TM gives a 2D sheet of HfSTe (No. 156) (1 layer) an E_vac − E_VBM of 4.70 eV. HSE06 predicts that neutral Va_Pb in Pb2CdS3 (No. 71) (30-atom cell, from the pure elements) (remark: doubtful: it includes the strain energy of another functional's geometry) has a defect formation energy of 2.50 eV. BEEF-vdW gives neutral Va_Sn in CdSnS2 (No. 123) (32-atom cell, from the pure elements) (remark: doubtful: it includes the strain energy of another functional's geometry) a defect formation energy of 0.19 eV. r²SCAN predicts that a (110) film of DyS (about 8 Å thick, with Y for the outermost Dy) (remark: doubtful: the cell isn't fully relaxed) has an E_vac − EF of 3.11 eV.